Crystal  Space group  Functional  Result
BaSrNiWO₆  F4̄3m, no. 216  r2SCAN+U  largest spin moment within a sphere 1.72 μB
Ti3Pd4Zn4  Immm  r²SCAN  largest spin moment within a sphere 0.43 μB
Y₅Ir₂O₁₂  C2/m, no. 12  r²SCAN  largest spin moment within a sphere 0.62 μB
ordered YTiGe₀.₅Si₀.₅  P4mm, no. 99  r²SCAN  largest spin moment within a sphere 0.71 μB
V₂SbO₆  P4₂nm, no. 102  r2SCAN+U  largest spin moment within a sphere 1.46 μB; mean spin splitting in the top 1 eV of filled states 0.025 eV; mean spin splitting in the bottom 1 eV of empty states 0.026 eV; best other order less best altermagnet 0.6 meV per magnetic atom
SrAg(CO₃)₂  C2/c, no. 15  r²SCAN  largest spin moment within a sphere 0.29 μB
SrRuF₆  R3̄m, no. 166  r²SCAN  largest spin moment within a sphere 1.18 μB
AgCoPO₄  P1̄, no. 2  r2SCAN+U  largest spin moment within a sphere 2.61 μB